Calculated properties

Ru(0001) surface with a 1/4 ML p(2×2) oxygen adlayer in hcp hollow sites, surface Ru atom (bonded to 9 Ru, and to I of the adsorbate; 1.2 Å below the adsorbate-free surface's top heavy atom) beside intact adsorbed HI, coverage 0.99 per nm² by r²SCAN+rVV10 (remark: at best metastable, as a reacted form is lower) => shortest Ru-Ru bond distance 2.58 angstrom, max. Ru-Ru bond distance 2.72 angstrom, Ru–I bond length to the adsorbate 2.72 angstrom